First-principles data

Q: What does DFT-r2SCAN give for the (110) face of VMnFeCo [F-43m, cubic] (d_slab = 6.0 Å) (remark: doubtful)?
A: The work function is 4.68 eV.

Q: What does r²SCAN+rVV10 give for Sr4Mn3ReSi4 [I-42m] (remark: doubtful: the cell and its end members may not have kept one structure)?
A: The energy of mixing from SrMnSi and SrReSi in the P4/nmm structure is -65.28 meV/atom.

Task: estimate the DFT-r2SCAN result for La_{Au}^0 (site 2 of 3) in LaAu6 [C2/c, monoclinic] (28-atom supercell, Au-rich conditions).
Answer: formation energy 2.45 eV

Q: What does optB88-vdW give for the (001) face of ordered Si0.5Ge0.5 [C2/m, monoclinic] (6.7 Å slab, dangling bonds saturated with H) (remark: doubtful: the cell's symmetry or starting geometry may have kept it from a lower structure)?
A: The electron affinity is 3.41 eV.

Q: What does MS0 give for the (100) surface of In2Se5 [I4/m] (7.3 Å film)?
A: The electron affinity is 3.96 eV.

Q: What does DFT-PBEsol give for Sb4SiSe7S [R3m, rhombohedral] (remark: doubtful)?
A: The electron effective mass is 0.21 m_e.

Q: What does GAM give for the (010) surface of Co2Pt2Cu [Imm2] (3.6 Å film)?
A: The density of states within about 0.2 eV of the Fermi level is 1.248 states/eV per atom, the spin polarisation near the Fermi level is -74.28 % and the largest spin moment on one atom is 2.111 μB.

Q: What does GAM give for H_{i}^0 in La2Ir3RhGe4 [P-4m2, tetragonal] (30-atom supercell, referenced to the pure elements) (remark: doubtful: it includes the strain energy of another functional's geometry)?
A: The formation energy is 0.49 eV.